Calculated properties

formula; symmetry; case; lab value; method; remark; result
ScAlN2; P3m1; Si substituting for Al, 25% Si; -; DFT (PBE); -; "lattice constant a 3.295 Å; lattice constant c 5.327 Å; mean distance from the doped site to its 4 nearest neighbours 1.823 Å; change in volume per atom -0.578 %"
rock-salt CaSe; Fm-3m; neutral Ca vacancy, 32-atom cell; undoped CaSe (NaCl type, Fm-3m): band gap 3.85 eV (single crystal, 2 K, indirect, X conduction band to Γ valence band); DFT (PBE); -; "theoretical widest gap near the Fermi level 2.303 eV; theoretical gap between filled and empty levels 0.000 eV"
WMo₂C₃; P6̄m2, no. 187; neutral N interstitial, 24-atom cell, from the pure elements; -; DFT (PBEsol); -; defect formation energy 3.78 eV
ordered Hf₀.₂₅Ti₀.₇₅O₂; C222, no. 21; -; -; DFT (PBEsol); doubtful; hole mass (harmonic mean over directions) 2.448 m_e
wurtzite GaP; P6₃mc, no. 186; (101̄0) slab, 9.9 Å film; -; DFT-LDA; -; "mean distance to the nearest neighbour 2.294 Å; distance between the film's outermost nuclei 8.095 Å; shortest distance between two atoms 2.233 Å"
MnFeNi₂; P4/mmm, no. 123; -; -; DFT (PBE); -; largest spin moment on one atom 2.761 μB
GaAlO₃; R3̄, no. 148; (0001) slab, 13.4 Å film; -; DFT (PBE); -; "mean distance to the nearest neighbour 1.880 Å; distance between the film's outermost nuclei 11.46 Å; shortest distance between two atoms 1.793 Å"
La₂AgCuSb₄; P4̄m2, no. 115; -; -; DFT-LDA; doubtful; density of states within about 0.4 eV of the Fermi level 0.314 states/eV per atom
Sb2S3; R-3m; sheet, 3 layers; -; PBE+D3; -; cleavage energy 0.39 J/m2
2H-WSSe; P6₃mc, no. 186; 2D sheet, 2 layers; -; DFT (PBE); doubtful; ionization energy 5.53 eV
ZrV₃; Fm3̄m, no. 225; -; -; DFT (PBE); -; theoretical band gap 0.00 eV
LaOH; P4/nmm, no. 129; substitutional N on the O site, 12.5% N; -; revTPSS; -; "theoretical widest gap near the Fermi level 1.831 eV; theoretical gap between filled and empty levels 0.197 eV"
TlGaS₂; P3m1, no. 156; -; TlGaS2 (monoclinic, C2/c): smallest direct gap 2.62 eV (single crystal, low temperature, exciton peak plus estimated exciton binding energy, exciton absorption); PBEsol+D3; -; theoretical smallest direct gap 0.226 eV
CuSe; P63/mmc; (10-10) surface, 6.7 Å film; -; DFT (PBE); -; density of states within about 0.2 eV of the Fermi level 0.643 states/eV per atom
PtSe₂; -; neutral Pt on the Se site in a sheet, 36-atom cell, Se-rich; -; PET-MAD-S 1.6 (machine-learned potential); -; defect formation energy 3.78 eV
IrPtAu₂; P6̄m2, no. 187; (112̄0) slab, 8.3 Å film; -; DFT (r2SCAN); -; surface energy 1.45 J/m2
PtNiSi₂; Pmn2₁, no. 31; (100) slab, 8.8 Å film; -; DFT (PBEsol); doubtful: it includes the strain energy of another functional's geometry; surface energy 1.85 J/m2
InN; F4̄3m, no. 216; -; band gap 0.61 eV (zincblende, direct); optB88-vdW; -; theoretical band gap 0.00 eV
Ga5AlN6; Cm; neutral Ga vacancy (site 2 of 5), 36-atom cell; -; DFT (PBEsol); doubtful; "theoretical widest gap near the Fermi level 1.626 eV; theoretical gap between filled and empty levels 0.107 eV"
NbC; F4̄3m, no. 216; (110) slab, 10.2 Å film; NbC (Fm-3m): work function 3.8 eV; DFT (PBE); -; work function 3.85 eV
rock-salt InAs; -; (001) slab, 16.9 Å film; -; PBEsol+SOC; -; density of states within about 0.2 eV of the Fermi level 0.571 states/eV per atom
Ni₄Mn₃Al; Im3̄m, no. 229; neutral vacant Ni site, 32-atom cell, from the pure elements; -; DFT (PBEsol); -; defect formation energy 1.22 eV
MoTiSe₂Te₂; P3m1, no. 156; -; -; r2SCAN+rVV10; -; density of states within about 0.4 eV of the Fermi level 0.312 states/eV per atom
shandite-type Rh₃Pb₂S₂; -; substitutional N on the S site, 1 in 8; -; DFT (r2SCAN); -; substitution energy 2.36 eV
CoPdSi₂; P2₁, no. 4; (001) slab, 9.3 Å film; -; DFT (PBE); -; density of states within about 0.2 eV of the Fermi level 0.591 states/eV per atom
VTaNbC₃; P1̄, no. 2; neutral vacant C site (next to 2 Nb, 1 Ta and 3 V), 24-atom cell; -; DFT (r2SCAN); -; density of states within about 0.4 eV of the Fermi level 0.390 states/eV per atom
Nb₂W; Fmmm, no. 69; (001) slab, 6.9 Å film; -; PET-MAD-S 1.6 (machine-learned potential); -; surface energy 2.21 J/m2
Ga2SeS; P-6m2; Cd substituting for Ga (next to 1 Ga and 3 Se), 1 in 16; -; PET-OMat-S+D3(BJ) (machine-learned potential); -; substitution energy 1.20 eV
As₂Se₃; C2/m, no. 12; 2D sheet, 2 layers; -; revTPSS; -; ionization energy 5.13 eV
KCl; -; (001) slab, 12.4 Å film; KCl (Fm-3m): electron affinity 0.38 eV (single crystal, additively coloured crystal with K colloids, 300-450 C, assuming metal work function 2.2 eV, electronic conductivity temperature dependence); DFT-LDA; -; electron affinity 1.40 eV
BaCP₂; R3̄m, no. 166; (101̄0) slab, 6.0 Å film; -; DFT (PBEsol); -; ionization energy 3.67 eV
LuNi2B2C; I4/mmm; (100) surface, 6.9 Å film; -; DFT (PBEsol); -; "mean distance to the nearest neighbour 1.814 Å; distance between the film's outermost nuclei 5.374 Å; shortest distance between two atoms 1.456 Å"